DFT results

We ran scalar-relativistic r²SCAN on an isolated neutral Se–Sr atom pair (most stable electronic state found) and found that its excitation energy from the lowest to the next electron configuration found at 0.4 Å is 0.97 eV, its excitation energy from the lowest to the next electron configuration found at 0.6 Å is 0.73 eV, its excitation energy from the lowest to the next electron configuration found at 0.7 Å is 0.79 eV, its excitation energy from the lowest to the next electron configuration found at 0.8 Å is 0.73 eV, its excitation energy from the lowest to the next electron configuration found at 0.9 Å is 0.66 eV and its excitation energy from the lowest to the next electron configuration found at 1 Å is 0.40 eV.

We ran scalar-relativistic r²SCAN on an isolated neutral V–Ga atom pair (most stable electronic state found) and found that its excitation energy from the lowest to the next electron configuration found at 0.8 Å is 0.58 eV, its excitation energy from the lowest to the next electron configuration found at 0.9 Å is 0.01 eV, its excitation energy from the lowest to the next electron configuration found at 1 Å is 0.51 eV, its excitation energy from the lowest to the next electron configuration found at 1.1 Å is 0.83 eV, its excitation energy from the lowest to the next electron configuration found at 1.2 Å is 0.67 eV and its excitation energy from the lowest to the next electron configuration found at 1.3 Å is 0.28 eV.

We ran scalar-relativistic r²SCAN on an isolated neutral As–Nb atom pair (most stable electronic state found) and found that its excitation energy from the lowest to the next electron configuration found at 2.2 Å is 0.70 eV.

When an isolated neutral Co–Tl atom pair (most stable electronic state found) is calculated with scalar-relativistic r²SCAN, the excitation energy from the lowest to the next electron configuration found at 1.1 Å is 0.02 eV, the excitation energy from the lowest to the next electron configuration found at 1.2 Å is 0.23 eV, the excitation energy from the lowest to the next electron configuration found at 1.3 Å is 0.38 eV, the excitation energy from the lowest to the next electron configuration found at 1.4 Å is 0.71 eV, the excitation energy from the lowest to the next electron configuration found at 1.5 Å is 0.17 eV and the excitation energy from the lowest to the next electron configuration found at 1.6 Å is 0.46 eV.

We ran scalar-relativistic r²SCAN on an isolated neutral Li–V atom pair (most stable electronic state found) and found that its excitation energy from the lowest to the next electron configuration found at 0.3 Å is 0.08 eV, its excitation energy from the lowest to the next electron configuration found at 0.35 Å is 0.24 eV, its excitation energy from the lowest to the next electron configuration found at 0.4 Å is 0.69 eV, its excitation energy from the lowest to the next electron configuration found at 0.8 Å is 0.96 eV, its excitation energy from the lowest to the next electron configuration found at 0.9 Å is 0.47 eV and its excitation energy from the lowest to the next electron configuration found at 1 Å is 0.08 eV.

We ran scalar-relativistic r²SCAN on a pair of neutral Te atoms in vacuum (most stable electronic state found) and found that its excitation energy from the lowest to the next electron configuration found at 2 Å is 0.98 eV, its excitation energy from the lowest to the next electron configuration found at 2.2 Å is 0.96 eV and its excitation energy from the lowest to the next electron configuration found at 2.4 Å is 0.94 eV.

We ran scalar-relativistic r²SCAN on an isolated neutral Sn–Hg atom pair (most stable electronic state found) and found that its excitation energy from the lowest to the next electron configuration found at 0.4 Å is 0.05 eV, its excitation energy from the lowest to the next electron configuration found at 0.6 Å is 0.41 eV, its excitation energy from the lowest to the next electron configuration found at 1.2 Å is 0.88 eV, its excitation energy from the lowest to the next electron configuration found at 1.3 Å is 0.49 eV, its excitation energy from the lowest to the next electron configuration found at 1.8 Å is 0.96 eV and its excitation energy from the lowest to the next electron configuration found at 2 Å is 0.95 eV.

When an isolated pair of neutral Cl and Cd atoms (lowest electronic state found) is calculated with scalar-relativistic r²SCAN, the excitation energy from the lowest to the next electron configuration found at 0.4 Å is 0.15 eV, the excitation energy from the lowest to the next electron configuration found at 0.5 Å is 0.86 eV and the excitation energy from the lowest to the next electron configuration found at 0.6 Å is 0.03 eV.

When an isolated neutral La–W atom pair (most stable electronic state found) is calculated with scalar-relativistic r²SCAN, the excitation energy from the lowest to the next electron configuration found at 1.3 Å is 0.39 eV, the excitation energy from the lowest to the next electron configuration found at 1.4 Å is 0.38 eV, the excitation energy from the lowest to the next electron configuration found at 1.5 Å is 0.93 eV, the excitation energy from the lowest to the next electron configuration found at 1.8 Å is 0.04 eV, the excitation energy from the lowest to the next electron configuration found at 2 Å is 0.60 eV and the excitation energy from the lowest to the next electron configuration found at 2.2 Å is 0.61 eV.

We ran scalar-relativistic r²SCAN on an isolated neutral Ca–Ba atom pair (most stable electronic state found) and found that its excitation energy from the lowest to the next electron configuration found at 0.25 Å is 0.82 eV, its excitation energy from the lowest to the next electron configuration found at 0.3 Å is 0.23 eV, its excitation energy from the lowest to the next electron configuration found at 0.5 Å is 0.14 eV, its excitation energy from the lowest to the next electron configuration found at 1.1 Å is 0.31 eV, its excitation energy from the lowest to the next electron configuration found at 1.2 Å is 0.99 eV and its excitation energy from the lowest to the next electron configuration found at 1.3 Å is 0.18 eV.

We ran scalar-relativistic r²SCAN on an isolated pair of neutral C and Nb atoms (lowest electronic state found) and found that its excitation energy from the lowest to the next electron configuration found at 1.4 Å is 0.48 eV and its excitation energy from the lowest to the next electron configuration found at 1.5 Å is 0.46 eV.

We ran scalar-relativistic r²SCAN on an isolated neutral Sr–Au atom pair (most stable electronic state found) and found that its excitation energy from the lowest to the next electron configuration found at 0.8 Å is 0.10 eV, its excitation energy from the lowest to the next electron configuration found at 0.9 Å is 0.64 eV, its excitation energy from the lowest to the next electron configuration found at 1 Å is 0.70 eV, its excitation energy from the lowest to the next electron configuration found at 1.1 Å is 0.73 eV, its excitation energy from the lowest to the next electron configuration found at 1.2 Å is 0.68 eV and its excitation energy from the lowest to the next electron configuration found at 1.3 Å is 0.54 eV.

We ran scalar-relativistic r²SCAN on an isolated neutral Al–Co atom pair (most stable electronic state found) and found that its excitation energy from the lowest to the next electron configuration found at 1.1 Å is 0.56 eV, its excitation energy from the lowest to the next electron configuration found at 1.2 Å is 0.64 eV, its excitation energy from the lowest to the next electron configuration found at 1.3 Å is 0.04 eV, its excitation energy from the lowest to the next electron configuration found at 1.4 Å is 0.56 eV, its excitation energy from the lowest to the next electron configuration found at 1.5 Å is 0.99 eV and its excitation energy from the lowest to the next electron configuration found at 2 Å is 0.42 eV.

We ran scalar-relativistic r²SCAN on an isolated pair of neutral Al and Cs atoms (lowest electronic state found) and found that its excitation energy from the lowest to the next electron configuration found at 0.6 Å is 0.30 eV, its excitation energy from the lowest to the next electron configuration found at 0.7 Å is 0.03 eV, its excitation energy from the lowest to the next electron configuration found at 0.8 Å is 0.03 eV, its excitation energy from the lowest to the next electron configuration found at 0.9 Å is 0.16 eV, its excitation energy from the lowest to the next electron configuration found at 1 Å is 0.03 eV and its excitation energy from the lowest to the next electron configuration found at 1.1 Å is 0.27 eV.

When an isolated pair of neutral Hf and Pt atoms (lowest electronic state found) is calculated with scalar-relativistic r²SCAN, the excitation energy from the lowest to the next electron configuration found at 1 Å is 0.82 eV, the excitation energy from the lowest to the next electron configuration found at 1.1 Å is 0.52 eV, the excitation energy from the lowest to the next electron configuration found at 1.2 Å is 0.18 eV, the excitation energy from the lowest to the next electron configuration found at 1.3 Å is 0.19 eV, the excitation energy from the lowest to the next electron configuration found at 1.4 Å is 0.06 eV and the excitation energy from the lowest to the next electron configuration found at 1.5 Å is 0.29 eV.

When an isolated neutral H–Hg atom pair (most stable electronic state found) is calculated with scalar-relativistic r²SCAN, the excitation energy from the lowest to the next electron configuration found at 0.07 Å is 0.11 eV, the excitation energy from the lowest to the next electron configuration found at 0.1 Å is 0.12 eV, the excitation energy from the lowest to the next electron configuration found at 0.125 Å is 0.14 eV, the excitation energy from the lowest to the next electron configuration found at 0.15 Å is 0.18 eV, the excitation energy from the lowest to the next electron configuration found at 0.2 Å is 0.21 eV and the excitation energy from the lowest to the next electron configuration found at 0.25 Å is 0.24 eV.

We ran scalar-relativistic r²SCAN on an isolated neutral Ge–In atom pair (most stable electronic state found) and found that its excitation energy from the lowest to the next electron configuration found at 0.35 Å is 0.77 eV, its excitation energy from the lowest to the next electron configuration found at 1 Å is 0.28 eV, its excitation energy from the lowest to the next electron configuration found at 1.1 Å is 0.39 eV, its excitation energy from the lowest to the next electron configuration found at 1.2 Å is 0.86 eV, its excitation energy from the lowest to the next electron configuration found at 1.8 Å is 0.65 eV and its excitation energy from the lowest to the next electron configuration found at 2 Å is 0.03 eV.

We ran scalar-relativistic r²SCAN on an isolated neutral Ag–Tl atom pair (most stable electronic state found) and found that its excitation energy from the lowest to the next electron configuration found at 0.6 Å is 0.61 eV, its excitation energy from the lowest to the next electron configuration found at 0.7 Å is 0.93 eV, its excitation energy from the lowest to the next electron configuration found at 1 Å is 0.62 eV, its excitation energy from the lowest to the next electron configuration found at 1.1 Å is 0.33 eV, its excitation energy from the lowest to the next electron configuration found at 1.3 Å is 0.83 eV and its excitation energy from the lowest to the next electron configuration found at 1.4 Å is 0.13 eV.

We ran scalar-relativistic r²SCAN on an isolated neutral H–Mn atom pair (most stable electronic state found) and found that its excitation energy from the lowest to the next electron configuration found at 0.6 Å is 0.86 eV, its excitation energy from the lowest to the next electron configuration found at 0.7 Å is 0.89 eV, its excitation energy from the lowest to the next electron configuration found at 0.8 Å is 0.87 eV, its excitation energy from the lowest to the next electron configuration found at 0.9 Å is 0.83 eV, its excitation energy from the lowest to the next electron configuration found at 1 Å is 0.80 eV and its excitation energy from the lowest to the next electron configuration found at 1.1 Å is 0.78 eV.

We ran scalar-relativistic r²SCAN on an isolated pair of neutral He and Fe atoms (lowest electronic state found) and found that its excitation energy from the lowest to the next electron configuration found at 0.05 Å is 0.18 eV, its excitation energy from the lowest to the next electron configuration found at 0.1 Å is 0.19 eV, its excitation energy from the lowest to the next electron configuration found at 0.125 Å is 0.20 eV, its excitation energy from the lowest to the next electron configuration found at 0.15 Å is 0.17 eV, its excitation energy from the lowest to the next electron configuration found at 0.2 Å is 0.37 eV and its excitation energy from the lowest to the next electron configuration found at 0.25 Å is 0.65 eV.

When an isolated neutral Zn–I atom pair (most stable electronic state found) is calculated with scalar-relativistic r²SCAN, the excitation energy from the lowest to the next electron configuration found at 0.45 Å is 0.13 eV, the excitation energy from the lowest to the next electron configuration found at 0.5 Å is 0.76 eV, the excitation energy from the lowest to the next electron configuration found at 0.6 Å is 0.61 eV and the excitation energy from the lowest to the next electron configuration found at 0.7 Å is 0.46 eV.

We ran scalar-relativistic r²SCAN on an isolated neutral O–Ga atom pair (most stable electronic state found) and found that its excitation energy from the lowest to the next electron configuration found at 0.125 Å is 0.52 eV, its excitation energy from the lowest to the next electron configuration found at 0.15 Å is 0.12 eV, its excitation energy from the lowest to the next electron configuration found at 0.2 Å is 0.36 eV, its excitation energy from the lowest to the next electron configuration found at 0.25 Å is 0.51 eV, its excitation energy from the lowest to the next electron configuration found at 0.3 Å is 0.77 eV and its excitation energy from the lowest to the next electron configuration found at 0.6 Å is 0.49 eV.

We ran scalar-relativistic r²SCAN on an isolated neutral Li–Ga atom pair (most stable electronic state found) and found that its excitation energy from the lowest to the next electron configuration found at 0.07 Å is 0.94 eV, its excitation energy from the lowest to the next electron configuration found at 0.1 Å is 0.86 eV, its excitation energy from the lowest to the next electron configuration found at 0.125 Å is 0.99 eV, its excitation energy from the lowest to the next electron configuration found at 1.5 Å is 0.99 eV, its excitation energy from the lowest to the next electron configuration found at 1.6 Å is 0.70 eV and its excitation energy from the lowest to the next electron configuration found at 1.8 Å is 0.18 eV.

When an isolated neutral Tc–Ta atom pair (most stable electronic state found) is calculated with scalar-relativistic r²SCAN, the excitation energy from the lowest to the next electron configuration found at 0.9 Å is 0.37 eV, the excitation energy from the lowest to the next electron configuration found at 1 Å is 0.47 eV, the excitation energy from the lowest to the next electron configuration found at 1.1 Å is 0.48 eV, the excitation energy from the lowest to the next electron configuration found at 1.2 Å is 0.48 eV, the excitation energy from the lowest to the next electron configuration found at 1.3 Å is 0.52 eV and the excitation energy from the lowest to the next electron configuration found at 1.4 Å is 0.62 eV.

When an isolated pair of neutral S and Ag atoms (lowest electronic state found) is calculated with scalar-relativistic r²SCAN, the excitation energy from the lowest to the next electron configuration found at 1.3 Å is 0.73 eV, the excitation energy from the lowest to the next electron configuration found at 1.4 Å is 0.85 eV, the excitation energy from the lowest to the next electron configuration found at 1.5 Å is 0.92 eV and the excitation energy from the lowest to the next electron configuration found at 1.6 Å is 0.98 eV.

When a pair of neutral Nb atoms in vacuum (most stable electronic state found) is calculated with scalar-relativistic r²SCAN, the excitation energy from the lowest to the next electron configuration found at 0.4 Å is 0.13 eV, the excitation energy from the lowest to the next electron configuration found at 0.45 Å is 0.34 eV, the excitation energy from the lowest to the next electron configuration found at 0.5 Å is 0.40 eV, the excitation energy from the lowest to the next electron configuration found at 1.5 Å is 0.81 eV, the excitation energy from the lowest to the next electron configuration found at 1.6 Å is 0.24 eV and the excitation energy from the lowest to the next electron configuration found at 2 Å is 0.25 eV.

When an isolated neutral Rb–Ba atom pair (most stable electronic state found) is calculated with scalar-relativistic r²SCAN, the excitation energy from the lowest to the next electron configuration found at 1.2 Å is 0.09 eV, the excitation energy from the lowest to the next electron configuration found at 1.3 Å is 0.18 eV, the excitation energy from the lowest to the next electron configuration found at 1.4 Å is 0.65 eV, the excitation energy from the lowest to the next electron configuration found at 1.5 Å is 0.25 eV, the excitation energy from the lowest to the next electron configuration found at 1.6 Å is 0.20 eV and the excitation energy from the lowest to the next electron configuration found at 1.8 Å is 0.29 eV.

We ran scalar-relativistic r²SCAN on an isolated neutral Br–Rb atom pair (most stable electronic state found) and found that its excitation energy from the lowest to the next electron configuration found at 1.1 Å is 0.53 eV, its excitation energy from the lowest to the next electron configuration found at 1.2 Å is 0.49 eV, its excitation energy from the lowest to the next electron configuration found at 1.3 Å is 0.07 eV and its excitation energy from the lowest to the next electron configuration found at 1.4 Å is 0.09 eV.

When an isolated neutral Ru–Sn atom pair (most stable electronic state found) is calculated with scalar-relativistic r²SCAN, the excitation energy from the lowest to the next electron configuration found at 0.4 Å is 0.56 eV, the excitation energy from the lowest to the next electron configuration found at 0.45 Å is 0.18 eV, the excitation energy from the lowest to the next electron configuration found at 0.6 Å is 0.07 eV, the excitation energy from the lowest to the next electron configuration found at 0.9 Å is 0.33 eV, the excitation energy from the lowest to the next electron configuration found at 1 Å is 0.57 eV and the excitation energy from the lowest to the next electron configuration found at 1.1 Å is 0.52 eV.

When an isolated pair of neutral Li and Sr atoms (lowest electronic state found) is calculated with scalar-relativistic r²SCAN, the excitation energy from the lowest to the next electron configuration found at 1.2 Å is 0.12 eV, the excitation energy from the lowest to the next electron configuration found at 1.3 Å is 0.14 eV, the excitation energy from the lowest to the next electron configuration found at 1.4 Å is 0.15 eV, the excitation energy from the lowest to the next electron configuration found at 1.5 Å is 0.14 eV, the excitation energy from the lowest to the next electron configuration found at 1.6 Å is 0.11 eV and the excitation energy from the lowest to the next electron configuration found at 1.8 Å is 0.01 eV.

When an isolated neutral Ru–Ag atom pair (most stable electronic state found) is calculated with scalar-relativistic r²SCAN, the excitation energy from the lowest to the next electron configuration found at 1.8 Å is 0.03 eV, the excitation energy from the lowest to the next electron configuration found at 2 Å is 0.07 eV, the excitation energy from the lowest to the next electron configuration found at 2.2 Å is 0.10 eV and the excitation energy from the lowest to the next electron configuration found at 2.4 Å is 0.07 eV.

We ran scalar-relativistic r²SCAN on an isolated pair of neutral Mn and Bi atoms (lowest electronic state found) and found that its excitation energy from the lowest to the next electron configuration found at 0.35 Å is 0.32 eV, its excitation energy from the lowest to the next electron configuration found at 0.4 Å is 0.26 eV, its excitation energy from the lowest to the next electron configuration found at 0.7 Å is 0.36 eV, its excitation energy from the lowest to the next electron configuration found at 0.8 Å is 0.25 eV, its excitation energy from the lowest to the next electron configuration found at 1 Å is 0.75 eV and its excitation energy from the lowest to the next electron configuration found at 1.1 Å is 0.24 eV.